- Li3NbTe4 (P-43m): r2SCAN+SOC computed lowest direct bandgap 1.944 eV